Computed values

1. ordered Hf<sub>0.5</sub>Zr<sub>0.5</sub>SSe (P-3m1, no. 164), (0001)-plane biaxial strain: -1%: PBE+D3(BJ) lowest optical phonon at the zone centre (negative if imaginary) 26.58 cm⁻¹
2. K<sub>2</sub>PdCl<sub>4</sub> (P4/mmm, no. 123), (001)-plane biaxial strain: -0.75%: DFT (r2SCAN) lowest optical phonon at the zone centre (negative if imaginary) 89.97 cm⁻¹